| compound | space group | theory | remark | CBM effective mass [m_e] |
|---|---|---|---|---|
| monoclinic Ti2Hf2N4BrCl3 | Pm | DFT (LDA) | doubtful | 0.48 |
| rhombohedral AlGaSc2O6 | R3 | DFT-PBE | - | 0.61 |
| orthorhombic SnZrPbBaO6 | Pmm2 | DFT (LDA) | - | 0.47 |
| Al7InP2As2Sb4 | Cm | DFT-PBEsol | - | 0.20 |